Simulation summary

## cubic NbVMo<sub>2</sub> (F-43m, #216)
DFT-HSE06 results
elastic tensor component C<sub>44</sub>: 21.46 GPa
ν (Hill average): 0.411
longitudinal sound velocity v<sub>l</sub> (polycrystalline): 5.775 km/s
shear sound speed (polycrystalline): 2.241 km/s
Debye temperature from elastic constants: 304.9 K

## orthorhombic ScZr<sub>2</sub>ZnCu<sub>2</sub>Al<sub>3</sub> (Amm2, #38)
PET-OMAD-S (machine-learned potential) results
bulk modulus B<sub>0</sub>: 105 GPa